DFT results

Within optB86b-vdW on r2SCAN geometries, W on Mo's site in Mo2C [Pbcn] (remark: not checked against measurements) is found to have a solution energy (against bulk W and bulk Mo) of 0.11 eV.

Within PBEsol on rescaled r2SCAN geometries, the F interstitial in tetragonal Ti2N [#136] (energetically preferred site, F with 6 Ti and 2 N neighbors, referenced to F2 gas) (remark: not checked against measurements) is found to have a solution energy (without zero-point energy) of -2.50 eV and a solution energy (with zero-point energy from r2SCAN) of -2.48 eV.

Within rev-vdW-DF2 on r2SCAN+rVV10 geometries, one H2O molecule in porous low-k organosilicate glass (SiCOH) with two methyl groups per three Si atoms (simulated as Si27C18O45H54) (lowest-energy interstitial site of one cell, centre 2.43 Å from the nearest pristine host atom, shortest contact with the host H···O 1.93 Å) (remark: not checked against measurements; the glass is a bond-switching model) is found to have a solution energy (from the free gas, negative if bound) of -0.46 eV.

Within optB86b-vdW on r2SCAN geometries, Cu at the Zr position in cubic ZrN [#225] (remark: not checked against measurements) is found to have a solution energy (against bulk Cu and bulk Zr) of 4.28 eV.